Computed values

crystal & symmetry & theory & result \\
\hline
monoclinic Ca$_3$Cu$_4$Ga$_2$ & C2/m & r2SCAN & formation enthalpy -0.31 eV per atom \\
tetragonal CrMn$_6$GaN$_2$ & P4/mmm & r2SCAN & average interband ε₂ between 800 and 2500 nm 22 \\